Simulation summary

* ScAlO3 [R3c]: DFT-PBEsol hole effective mass mh* harmonically averaged over directions 1.085 m_e, modulus of rigidity (Hill average) 103.3 GPa, Young's modulus E in the Hill approximation 262.4 GPa, second-order elastic constant C11 382.5 GPa, second-order elastic constant C12 177.4 GPa [experiment: ScAlO3 (perovskite, Pnma): shear modulus 140 GPa (isotropic aggregate value)]